Task: estimate the r2SCAN+rVV10 with HSE06 band edges result for Se-site O in monoclinic InSe (growth conditions giving the lowest defect formation energy).
Answer: formation energy at the VBM for charge state +2 1.78 eV, formation energy at the VBM for charge state 0 0.81 eV and formation energy at the VBM for charge state -2 4.09 eV

Task: estimate the DFT-r2SCAN result for the (110) surface of BaTa2O6 (Pbam) (ending in half a plane of Ba over O).
Answer: shift of the outer Ba atoms toward the vacuum, relative to the slab midplane -0.40 angstrom

Task: estimate the r2SCAN+rVV10 with HSE06 band edges result for Se-site O in monoclinic InSiSe₃ (#12) (Wyckoff position 4i (0.42, 0, 0.76), at the chemical potential limit that most favours the defect).
Answer: formation energy at the VBM for charge state +2 1.60 eV and formation energy at the VBM for charge state 0 1.53 eV

Task: estimate the r2SCAN+rVV10 with HSE06 band edges result for a Te self-interstitial in tetragonal Zn₃BeTe₄ (#121) (growth conditions giving the lowest defect formation energy) (remark: further charges may be stable).
Answer: formation energy at the VBM for charge state +2 2.75 eV, formation energy at the VBM for charge state +1 2.49 eV, formation energy at the VBM for charge state 0 2.85 eV, formation energy at the VBM for charge state -1 5.19 eV and formation energy at the VBM for charge state -2 7.46 eV

Task: estimate the r2SCAN+rVV10 result for the (112) surface of Ba2MnPd3Sb4 (P-4m2) (ending in PdSb over Ba2MnPdSb2).
Answer: vacuum work function 3.9 eV

Q: What does DFT-HSE06 give for P on Si's site in 10H-SiC (P3m1) (site 1c at 2/3 1/3 0.7)?
A: The E(+1/0) - E_VBM is 2.84 eV and the E_CBM - E(+1/0) is 0.07 eV.
Experimentally, SiC (6H, P63mc) has a defect level below the conduction band of 0.08 eV (for P, donor, hexagonal site). Experimentally, SiC (phase not stated) has a defect level below the conduction band of 0.12 eV (for P, donor, cubic site).

Task: estimate the r2SCAN+rVV10 with HSE06 band edges result for Tm-site Mg in rhombohedral CsTmS₂ (#166).
Answer: FWHM at 300 K of the luminescence from electron capture by a centre of charge 0 0.49 eV

Q: What does DFT-r2SCAN give for vacancy-assisted diffusion of substitutional Zn on Ti sites in C54 TiSi₂?
A: The barrier to migration in the [1 0 1̄] direction is 3.77 eV, the highest solute-jump saddle-point energy E_sp is 2.74 eV and the upper limit of the migration energy for three-dimensional diffusion is 4.07 eV.

Q: What does r2SCAN+rVV10 give for a monoclinic Ba₃Ga₂Sb₄(001) slab (#12) (Ba termination above Sb)?
A: The surface energy σ is 0.5 J/m².

Q: What does DFT-r2SCAN give for a neutral Mn vacancy in Sc3MnAl3Si2 (P-62m) (Mn-rich)?
A: The formation energy of the unrelaxed defect is 1.33 eV and the total magnetic moment change ΔM is 2.7 Bohr magnetons.

Task: estimate the DFT-HSE06 result for O-site F adjacent to Mg-site Li in periclase (MgO).
Answer: net spin moment at charge 0 0 Bohr magnetons

Task: estimate the r2SCAN with HSE06 band edges result for Na vacancy in NaTa3O8 (Ibam) (in the growth that favours it most).
Answer: formation energy at the VBM for charge state +2 0.12 eV and formation energy at the VBM for charge state -1 2.61 eV

Task: estimate the DFT-HSE06 result for S on O's site next to W on Hf's site in monoclinic HfO2 (P21/c) (remark: S_O–W_Hf(+6) may not be converged; the host may rearrange around S_O–W_Hf(+6); a level of S_O–W_Hf may be missing).
Answer: pairing energy (S(O)⁺⁴ + W(Hf)⁺² → (S(O)–W(Hf))⁺⁶, energy released on pairing) -1.33 eV

Q: What does DFT-HSE06 give for C migration by the interstitial mechanism in Ge (Fd-3m) (diamond-cubic, charge 0, unpaired electrons: 2)?
A: The E_mig for 3D diffusion is 0.58 eV.

Q: What does DFT-r2SCAN give for a cubic LiMg₂Tl(111) slab (#225) (a half layer of Li termination above Mg)?
A: The vacuum work function is 2.9 eV.

Q: What does r2SCAN with HSE06 band edges give for N on O's site in Y4Al2O9 (P21/c) (site 4e at 0.11 0.74 0.54)?
A: The E(+3/+2) - E_VBM is 0.87 eV, the E_CBM - E(+3/+2) is 5.25 eV, the E(+2/+1) - E_VBM is 1.93 eV, the E_CBM - E(+2/+1) is 4.20 eV, the E(+1/0) - E_VBM is 2.03 eV and the E_CBM - E(+1/0) is 4.10 eV.